DFT results

The (001) surface of orthorhombic Zn₃Zr₂ [Cmcm, #63] (t_film = 6.3 Å) was studied in DFT-PBEsol, where its DOS near EF (about ±0.2 eV) equals 1.050 states/eV per atom. Within r2SCAN+rVV10, the (100) surface of orthorhombic PbSr₂Ge₂ [Cmmm, #65] (t_film = 8.1 Å) is found to have a DOS near EF (about ±0.2 eV) of 0.680 states/eV per atom. Within DFT-PBEsol, the (110) surface of tetragonal Ni₂MoTi₃ [P4/mmm, #123] (t_film = 8.7 Å) is found to have a DOS near EF (about ±0.2 eV) of 1.283 states/eV per atom. A thin film exposing the (001) face of Cu₈AgPt₃ (around 13 Å thick, {111} surface in the parent cubic setting) was studied in DFT-PBEsol (remark: doubtful), where its DOS near EF (about ±0.2 eV) equals 0.373 states/eV per atom. The (100) surface of tetragonal AuCo₂Zr₂ [P4/mbm, #127] (t_film = 10.3 Å) was studied in DFT-HSE06, where its DOS near EF (about ±0.2 eV) equals 0.788 states/eV per atom. Within r2SCAN-L, the (110) surface of MoRh3Al2 [P4/mmm] (8.1 Å film) is found to have a DOS near EF (about ±0.2 eV) of 0.626 states/eV per atom. The (100) surface of tetragonal GaNiPdMn [I4̄m2, #119] (t_film = 7.6 Å) was studied in HISS, where its DOS near EF (about ±0.2 eV) equals 0.316 states/eV per atom, its spin polarization near the Fermi level equals -23.38 % and its largest on-site spin moment equals 4.610 μ_B. The (001) surface of orthorhombic ScTe₂ [Immm, #71] (t_film = 13.5 Å) was studied in DFT-HSE06 (remark: doubtful), where its DOS near EF (about ±0.2 eV) equals 0.300 states/eV per atom. The (110) surface of AgCuIn2Bi2 [F222] (7.2 Å film) was studied in HSEsol (remark: doubtful), where its DOS near EF (about ±0.2 eV) equals 0.353 states/eV per atom. MgZrAg [P4/nmm] was studied in r2SCAN+SOC, where its DOS near EF (about ±0.2 eV) equals 0.338 states/eV per atom. Within rev-vdW-DF2, the (10-10) surface of Sc3Pt2Ag3 [P-62m] (6.3 Å film) (remark: doubtful) is found to have a DOS near EF (about ±0.2 eV) of 0.804 states/eV per atom. The (101̄0) surface of hexagonal In₃AgAu₂Ca₃ [P6̄2m, #189] (t_film = 13.7 Å) was studied in r2SCAN+SOC (remark: doubtful), where its DOS near EF (about ±0.2 eV) equals 0.448 states/eV per atom. tetragonal AlNaSi [P4/nmm, #129] was studied in r2SCAN+D3(BJ), where its DOS near EF (about ±0.2 eV) equals 0.105 states/eV per atom. The (110) surface of FePt2Au [P4/mmm] (7.8 Å film) was studied in v2-sregTM, where its DOS near EF (about ±0.2 eV) equals 0.737 states/eV per atom, its spin polarization near the Fermi level equals -35.21 % and its largest on-site spin moment equals 3.193 μ_B. Within DFT-HSE06, tetragonal RhScLaSi₂ [I4̄m2, #119] is found to have a DOS near EF (about ±0.2 eV) of 0.394 states/eV per atom. Within DFT-r2SCAN, the (110) surface of V3Rh2 [I4/mmm] (8.3 Å film) is found to have a DOS near EF (about ±0.2 eV) of 1.372 states/eV per atom. The (010) surface of monoclinic Bi₅Y₆Te [C2/m, #12] (t_film = 19.8 Å) was studied in DFT-PBEsol, where its DOS near EF (about ±0.2 eV) equals 0.352 states/eV per atom. Within MS-B86bl, tetragonal Zn₅Zr₄Ca [P4/mmm, #123] is found to have a DOS near EF (about ±0.2 eV) of 0.408 states/eV per atom. Within DFT-r2SCAN, the (101) surface of tetragonal InPd₄Y₅ [P4/mmm, #123] (t_film = 6.9 Å) is found to have a DOS near EF (about ±0.2 eV) of 0.663 states/eV per atom. The (100) surface of monoclinic AlNi₂Pt₆ [C2/m, #12] (t_film = 8.1 Å) was studied in DFT-r2SCAN, where its DOS near EF (about ±0.2 eV) equals 0.735 states/eV per atom, its spin polarization near the Fermi level equals -39.68 % and its largest on-site spin moment equals 1.178 μ_B. The (001) surface of tetragonal RuGeSi [P4/nmm, #129] (t_film = 5.4 Å) was studied in DFT (LDA), where its DOS near EF (about ±0.2 eV) equals 0.512 states/eV per atom. The (101) surface of Rb2NiBr4Cl2 [I4/mmm] (17.3 Å film) was studied in DFT-PBEsol, where its DOS near EF (about ±0.2 eV) equals 0.201 states/eV per atom. The (001) surface of CrCo [Pmma] (12.9 Å film) was studied in DFT-r2SCAN, where its DOS near EF (about ±0.2 eV) equals 1.088 states/eV per atom. The (0001) surface of rhombohedral Zn₆Ti [R3̄m, #166] (t_film = 20.7 Å) was studied in r2SCAN+rVV10, where its DOS near EF (about ±0.2 eV) equals 0.446 states/eV per atom.